Calculated properties

ordered Sc0.2Ga0.8N (space group Cmc21, #36), bands: hse06, direction: fastest, kelvin: 300, field: 100, length: 50 / ensemble Monte Carlo (on r2SCAN's valleys corrected by HSE06) / transient electron drift velocity averaged over the initial 50 nm at 100 kV/cm: 1.73 10⁷ cm/s / Monte Carlo electron mobility along the field: 1000 cm2/V·s